DFT results

* 3C-silicon carbide, Ga_C, q = +2, 2S = 3, no scattering by free electrons or holes: r2SCAN + T-matrix and Boltzmann transport (remark: this method missed its lab check on dopants that give free carriers; the defect's scattering is probably a little low; leaves out scattering by the defect's spin or reorientation; may not be converged in the phonon mesh) κL at 300 K with 1 × 10¹⁷ defects/cm³ 501 W/m-K, lattice thermal conductivity at 300 K for a defect concentration of 1 × 10¹⁸ cm⁻³ 476 W/m-K, lattice thermal conductivity κl (300 K, 1e19 defects/cm³) 384 W/m-K, lattice thermal conductivity (LTC) with 1 × 10^20 defects/cm^3 at T = 300 K 209 W/m-K